Computed values

1. rhombohedral zirconium monochloride (R-3m): r2SCAN+rVV10 reflectance at 450 nm 39 %, reflectance at 550 nm 34 %, reflectance at 633 nm 33 %, reflectance at 650 nm 33 %
2. ZrRhCu2 (I4/mmm): r2SCAN meta-GGA reflectance at 450 nm 56 %, reflectance at 550 nm 54 %, reflectance at 633 nm 49 %, reflectance at 650 nm 48 %
3. hexagonal Y3Ag2In3 (P-62m): r2SCAN meta-GGA reflectance at 450 nm 43 %, reflectance at 550 nm 48 %, reflectance at 633 nm 60 %, reflectance at 650 nm 62 %
4. tetragonal La2RuIr3As4 (P-4m2): r2SCAN meta-GGA reflectance at 450 nm 42 %, reflectance at 550 nm 46 %, reflectance at 633 nm 45 %, reflectance at 650 nm 45 %
5. monoclinic Au2ZnAl (Cm): r2SCAN meta-GGA reflectance at 450 nm 65 %, reflectance at 550 nm 68 %, reflectance at 633 nm 75 %, reflectance at 650 nm 76 %
6. rhombohedral LaCu2Zn (R-3m): r2SCAN meta-GGA reflectance at 450 nm 50 %, reflectance at 550 nm 54 %, reflectance at 633 nm 64 %, reflectance at 650 nm 65 %
7. YRh4ZnAl2 (P4/mmm): r2SCAN meta-GGA reflectance at 450 nm 44 %, reflectance at 550 nm 53 %, reflectance at 633 nm 52 %, reflectance at 650 nm 51 %
8. orthorhombic Ca2Rh3P3 (Immm): r2SCAN meta-GGA reflectance at 450 nm 48 %, reflectance at 550 nm 48 %, reflectance at 633 nm 54 %, reflectance at 650 nm 55 %
9. monoclinic Pt6Bi2As (C2/m): r2SCAN meta-GGA reflectance at 450 nm 56 %, reflectance at 550 nm 58 %, reflectance at 633 nm 56 %, reflectance at 650 nm 57 %
10. BaCu2Sb2 (I4/mmm): r2SCAN meta-GGA reflectance at 450 nm 43 %, reflectance at 550 nm 50 %, reflectance at 633 nm 51 %, reflectance at 650 nm 51 %
11. tetragonal LaCoPN (P4/nmm): r2SCAN meta-GGA reflectance at 450 nm 35 %, reflectance at 550 nm 32 %, reflectance at 633 nm 26 %, reflectance at 650 nm 25 %
12. monoclinic Sr2Cu2Ga3 (C2/m): r2SCAN meta-GGA reflectance at 450 nm 43 %, reflectance at 550 nm 57 %, reflectance at 633 nm 61 %, reflectance at 650 nm 61 %
13. orthorhombic ordered HfGa1.5Al0.5 (Cmmm): r2SCAN meta-GGA reflectance at 450 nm 54 %, reflectance at 550 nm 53 %, reflectance at 633 nm 54 %, reflectance at 650 nm 54 %
14. orthorhombic Nd2Zn5Sn (Cmcm): r2SCAN meta-GGA reflectance at 450 nm 53 %, reflectance at 550 nm 49 %, reflectance at 633 nm 51 %, reflectance at 650 nm 53 %
15. CaZrIr4Si4 (P4/mmm): r2SCAN meta-GGA reflectance at 450 nm 43 %, reflectance at 550 nm 49 %, reflectance at 633 nm 49 %, reflectance at 650 nm 50 %
16. cubic Na6Au2O (Fm-3m): r2SCAN meta-GGA reflectance at 450 nm 21 %, reflectance at 550 nm 14 %, reflectance at 633 nm 41 %, reflectance at 650 nm 46 %